Computed values

LaZnSb (P63/mmc) | HSE (remark: doubtful: it includes the strain energy of another functional's geometry) | formation energy from the elements -0.86 eV/atom
Sr2Ag2PSb (P-6m2), at 1.5 GPa | HSE12 | calculated smallest direct gap 0.556 eV
CaMgAg2Au3 (C2) | MACE-MPA-0 (machine-learned potential) | G_Hill 24.20 GPa | Young's modulus (Voigt–Reuss–Hill average) 65.45 GPa | Poisson's ratio νH in the Hill approximation 0.352 | longitudinal wave speed cL in a polycrystal 3.218 km s⁻¹ | polycrystalline transverse sound velocity 1.537 km s⁻¹ | Debye temperature from elastic wave velocities 189.1 K
Li3MoO3Cl3 (R3) | DD-r²SCANH | calculated band-gap energy 5.26 eV
AgPd2Sn4 (R-3m) | MS1 (remark: doubtful: it includes the strain energy of another functional's geometry) | formation energy from the elements -0.40 eV/atom
MgBeGe2P4 (I-4), fixed MgBeSi2P4 cell | PBEsol0 | calculated smallest direct gap 2.364 eV
double perovskite Ba2MoNiO6 (Fm-3m) | CHGNet 0.3.0 (machine-learned potential) (remark: not the ground state) | incompressibility 115 GPa
Fe14CoCd (Cmmm), -1.2% isotropic strain within the (001) plane | GGA-PBEsol | DOS within ~0.4 eV of EF 0.910 states/eV per atom | spin polarisation in the vicinity of the Fermi level 12.68 % | maximum spin magnetic moment on a single atom 2.367 Bohr magnetons | average in-plane normal stress (+ tensile, − compressive) -4.502 GPa